First-principles data

Calculations on Cs2CuScCl6 [P-3m1] with GGA-PBEsol yield a formation enthalpy of -1.9 eV per atom.